According to PBEsol+D4, Na2CdSiSe4 (I-42m) has an εs of 13.3.
According to PBEsol, Ga5HfIr (#123) has a density of states N(E) averaged over approximately EF ± 0.2 eV of 0.384 states/eV per atom, a G_VRH of 48.68 GPa, a modulus of elasticity (Hill average) of 129.3 GPa, an elastic stiffness c11 of 203.0 GPa, an elastic stiffness c12 of 60.75 GPa and an elastic stiffness c13 of 101.5 GPa.
At the DD-RSH-CAM level, Li6S2Se (#139) shows a calculated energy band gap of 4.95 eV.
According to HSE06, Mg2ZrPt4Ge (P4/mmm) has a formation energy per atom of -0.85 eV atom⁻¹.
According to SevenNet-0+D3(BJ) (machine-learned potential), AuNaO2 (#12) has a volume per atom of 13.3 Å3/atom.
According to r²SCAN+D3(BJ), AsBi3Se3Te3 (#160) has a harmonic mean of the directional hole effective masses of 0.253 m₀.
According to PBEsol, MgPd2Ga (Fm-3m) has a volume per atom of 14.7 Å3/atom.
At the RPA@r²SCAN level, Hf2InN (#166) shows a formation energy per atom of -1.00 eV atom⁻¹.
At the Tersoff (force field) level, CSi (#156) (biaxial ε∥ = -1.5%, (11-20) plane) shows a strain energy of 8.488 meV atom⁻¹ and an average in-plane stress (tensile positive) of -9.232 GPa.
According to PBEsol, CsZnP (P-6m2) has a harmonic mean of the directional hole effective masses of 0.244 m₀, a G_VRH of 25.43 GPa, a modulus of elasticity (Hill average) of 62.69 GPa, an elastic stiffness c11 of 100.8 GPa and an elastic stiffness c12 of 30.91 GPa.
According to HSE12s, Ir2ZnZr (#123) (remark: without LO-TO splitting) has a highest-frequency Γ mode without LO–TO splitting of 224 cm-1.
According to HSE06, V3CuN (Pm-3m) has a softest optical mode frequency at q = 0 (negative if unstable) of 187.7 cm-1.
At the r2SCAN level, Se3TeZn4 (#121) shows an average ε∞ of 6.819 and a directionally averaged long-wavelength refractive index of 2.611.
At the PBEsol level, In4SrY (#119) (remark: without LO-TO splitting) shows a highest-frequency Γ mode without LO–TO splitting of 204 cm-1.
According to r²SCAN+D3(BJ), F6NO2Ru (#65) (P = 6 GPa) (remark: doubtful) has a unit cell dimension b of 6.197 Å, a shortest N–X distance (X in the first shell) of 1.113 Å, a longest center-to-vertex distance in the N coordination polyhedron of 1.113 Å and a change in cell volume of -15.00 %.
According to HSE06, L12 Rh3Ta (+2.4% strain applied along the [001] axis) has a density of states N(E) averaged over approximately EF ± 0.2 eV of 0.342 states/eV per atom, a ⟨vF⟩ of 6.895 10⁵ m/s, a strain energy of 8.888 meV atom⁻¹ and a uniaxial tensile stress (negative in compression) of 8.358 GPa.